Calculated properties

Within DFT-r2SCAN, La₃Hg₂Sn₄ (space group C2/m) is found to have an average Hg-site bond length (3 nearest neighbors) of 2.867 Å.
ZnCdHg₄S₂Se₄ (space group Cm) (+3% (100) biaxial strain) was studied in DFT-PBEsol, where its V/N equals 27 Å³/atom.
Within DFT (LDA), CaCrCl₆ (space group R3̄) is found to have a total magnetic moment per atom of 0.2 μB per atom.
Within DFT-HSE06, Sc₄In₃N₇ (space group I4/mmm) (at 3 gigapascals) is found to have a reflectance at 589 nm of 24.61 %, an optical constant n at 589 nm of 2.969, an optical extinction coefficient at a wavelength of 589 nm of 0.023, an optical constant n at 193 nm of 2.572 and an optical extinction coefficient at a wavelength of 193 nm of 1.899.